Formula & System & Functional & Remark & Result \\
\hline
In-Ga-Zn oxide (amorphous, 2:3:1 metal atomic ratio) & O atom (bonded to 2 Ga and 1 Zn; 3.60 Å from the defect) at interstitial H (charge -1; as H on metal; nearest metals Ga at 1.5 Å, Ga at 2.5 Å, Ga at 2.7 Å, In at 2.9 Å and In at 3.2 Å) & r²SCAN & not checked against measurements; a learned potential made the glass; usually not the lowest form at this charge; without the cell's charged background, about 0.2 eV higher per unit of positive charge; with the core hole its sign may differ & O 1s XPS binding energy shift (initial-state approximation) referenced to the mean of all O sites in the defect-free film -0.15 eV; defect-induced initial-state shift in the O 1s binding energy of the same atom 0.00 eV \\
In-Ga-Zn oxide (amorphous, 3:2:1 metal atomic ratio) & O atom (bonded to 3 In and 1 Zn; to 2 In and 1 Zn without the defect; 2.63 Å from the defect) at interstitial H (charge -1; as H on metal; nearest metals Zn at 1.7 Å, Zn at 1.8 Å, Ga at 3.1 Å, Zn at 3.1 Å and Ga at 3.2 Å) & r²SCAN & not checked against measurements; a learned potential made the glass; usually not the lowest form at this charge; without the cell's charged background, about 0.2 eV higher per unit of positive charge; with the core hole its sign may differ & O 1s XPS binding energy shift (initial-state approximation) referenced to the mean of all O sites in the defect-free film -0.34 eV; defect-induced initial-state shift in the O 1s binding energy of the same atom -0.26 eV \\
In-Ga-Zn oxide (amorphous, 3:1:1 metal atomic ratio) & O atom (bonded to 1 In, 1 Ga and 1 Zn; 3.80 Å from the defect) at an O vacancy holding one H (charge +1; as H on metal; the missing O was bonded to 2 In and 1 Ga; nearest metals Ga at 1.8 Å, In at 2.1 Å, In at 2.6 Å, In at 3.2 Å and In at 3.7 Å) & r²SCAN & not checked against measurements; a learned potential made the glass; without the cell's charged background, about 0.2 eV higher per unit of positive charge; with the core hole its sign may differ & O 1s XPS binding energy shift (initial-state approximation) referenced to the mean of all O sites in the defect-free film 0.03 eV; defect-induced initial-state shift in the O 1s binding energy of the same atom 0.02 eV \\
amorphous In-Ga oxide (In:Ga = 1:5) & O atom (bonded to 3 Ga; 3.51 Å from the defect) at interstitial H (charge -1; as a hydroxyl; nearest metals Ga at 2.3 Å, Ga at 2.8 Å, Ga at 2.8 Å, Ga at 2.8 Å and Ga at 3.2 Å) & r²SCAN & not checked against measurements; a learned potential made the glass; the structure isn't a minimum in HSE06; metals trap two of the electrons, and in HSE06 such forms are almost never as stable as charge +1; without the cell's charged background, about 0.2 eV higher per unit of positive charge; with the core hole its sign may differ & O 1s XPS binding energy shift (initial-state approximation) referenced to the mean of all O sites in the defect-free film 0.24 eV; defect-induced initial-state shift in the O 1s binding energy of the same atom 0.02 eV \\
gallium zinc oxide (amorphous, 2 Ga per 1 Zn) & O atom (bonded to 2 Ga and 1 Zn; 3.35 Å from the defect) at interstitial H (charge +1; as a hydroxyl; nearest metals Zn at 2.4 Å, Ga at 2.4 Å, Ga at 2.6 Å, Zn at 2.6 Å and Ga at 2.8 Å) & r²SCAN & not checked against measurements; a learned potential made the glass; includes a lasting rearrangement of the glass; without the cell's charged background, about 0.2 eV higher per unit of positive charge; with the core hole its sign may differ & O 1s XPS binding energy shift (initial-state approximation) referenced to the mean of all O sites in the defect-free film -0.37 eV; defect-induced initial-state shift in the O 1s binding energy of the same atom -0.01 eV \\
amorphous In2O3 & O atom (bonded to 3 In; 3.96 Å from the defect) at interstitial H (charge -1; as H on metal; nearest metals In at 1.9 Å, In at 2.0 Å, In at 2.9 Å, In at 3.3 Å and In at 3.4 Å) & r²SCAN & not checked against measurements; a learned potential made the glass; the structure isn't a minimum in HSE06; usually not the lowest form at this charge; without the cell's charged background, about 0.2 eV higher per unit of positive charge; with the core hole its sign may differ & O 1s XPS binding energy shift (initial-state approximation) referenced to the mean of all O sites in the defect-free film -0.34 eV; defect-induced initial-state shift in the O 1s binding energy of the same atom -0.13 eV \\
indium zinc oxide (amorphous, 2 In per 1 Zn) & O atom (bonded to 2 In and 2 Zn; 2.77 Å from the defect) at interstitial H (charge -1; as H on metal; nearest metals Zn at 1.6 Å, Zn at 1.7 Å, In at 2.9 Å, In at 3.3 Å and Zn at 3.6 Å) & r²SCAN & not checked against measurements; a learned potential made the glass; usually not the lowest form at this charge; includes a lasting rearrangement of the glass; without the cell's charged background, about 0.2 eV higher per unit of positive charge; with the core hole its sign may differ & O 1s XPS binding energy shift (initial-state approximation) referenced to the mean of all O sites in the defect-free film -0.24 eV; defect-induced initial-state shift in the O 1s binding energy of the same atom -0.08 eV \\
gallium zinc oxide (amorphous, 1 Ga per 2 Zn) & O atom (neighbours Zn at 1.91 Å (which has 4 O), Zn at 1.94 Å (4 O), Zn at 1.96 Å (4 O), Ga at 2.05 Å (4 O)), quenched structure 7, no defects & r²SCAN & not checked against measurements; a learned potential made the glass & O 1s XPS binding energy shift (initial-state approximation) referenced to the mean of all O sites in the defect-free film 0.30 eV \\
gallium zinc oxide (amorphous, 5 Ga per 1 Zn) & O atom (bonded to 3 Ga and 1 Zn; to 2 Ga and 1 Zn without the defect; 2.57 Å from the defect) at an O vacancy with one H 2.4 Å away (charge -1; as H on metal; the missing O was bonded to 2 Ga and 1 Zn; the metals nearest to the vacant site are Ga at 1.5 Å, Zn at 1.7 Å, Ga at 2.1 Å, Ga at 2.6 Å and Ga at 2.9 Å) & r²SCAN & not checked against measurements; a learned potential made the glass; metals trap two of the electrons; without the cell's charged background, about 0.2 eV higher per unit of positive charge; with the core hole its sign may differ & O 1s XPS binding energy shift (initial-state approximation) referenced to the mean of all O sites in the defect-free film 0.35 eV; defect-induced initial-state shift in the O 1s binding energy of the same atom 0.35 eV \\
In-Ga-Zn oxide (amorphous, 1:1:2 metal atomic ratio) & O atom (bonded to 1 In and 2 Zn; 3.88 Å from the defect) at an O vacancy with one H 3.4 Å away (charge -1; as H on metal; the missing O was bonded to 1 Ga and 3 Zn; the metals nearest to the vacant site are Zn at 1.5 Å, Ga at 1.6 Å, Zn at 2.8 Å, Zn at 3.3 Å and Zn at 3.4 Å) & r²SCAN & not checked against measurements; a learned potential made the glass; metals trap two of the electrons, and in HSE06 such forms are almost never as stable as charge +1; without the cell's charged background, about 0.2 eV higher per unit of positive charge; with the core hole its sign may differ & O 1s XPS binding energy shift (initial-state approximation) referenced to the mean of all O sites in the defect-free film -0.56 eV; defect-induced initial-state shift in the O 1s binding energy of the same atom -0.31 eV \\
indium gallium oxide (amorphous, 2 In per 1 Ga) & O atom (bonded to 3 In and 1 Ga; to 3 In without the defect; 3.28 Å from the defect) at an O vacancy holding two H (charge +2; as one H on metal and a hydroxyl; the missing O was bonded to 1 In and 2 Ga; nearest metals Ga at 1.8 Å, Ga at 2.0 Å, In at 2.6 Å, In at 3.3 Å and In at 3.3 Å) & r²SCAN & not checked against measurements; a learned potential made the glass; includes a lasting rearrangement of the glass; without the cell's charged background, about 0.2 eV higher per unit of positive charge; with the core hole its sign may differ & O 1s XPS binding energy shift (initial-state approximation) referenced to the mean of all O sites in the defect-free film 0.39 eV; defect-induced initial-state shift in the O 1s binding energy of the same atom 0.65 eV \\
In-Ga-Zn oxide (amorphous, 2:1:3 metal atomic ratio) & O atom (of a hydroxyl; neighbours Zn at 1.94 Å (which has 4 O), Zn at 2.08 Å (4 O); H at 0.971 Å; 0.97 Å from the defect) at an O vacancy holding two H (charge +2; as one H on metal and a hydroxyl; the missing O was bonded to 4 In; nearest metals In at 2.2 Å, In at 2.2 Å, In at 2.5 Å, Zn at 3.0 Å and In at 3.1 Å) & r²SCAN & not checked against measurements; a learned potential made the glass; includes a lasting rearrangement of the glass; without the cell's charged background, about 0.2 eV higher per unit of positive charge; with the core hole its sign may differ & O 1s XPS binding energy shift (initial-state approximation) referenced to the mean of all O sites in the defect-free film 0.55 eV; defect-induced initial-state shift in the O 1s binding energy of the same atom 1.08 eV \\